DFT results

## CsInTe [P3m1]
SevenNet-0 (machine-learned potential) results
bulk modulus: 9 GPa

## O$_{4}$SiW [I4$_{1}$md]
MACE-MPA-0 (machine-learned potential) results
bulk modulus: 211 GPa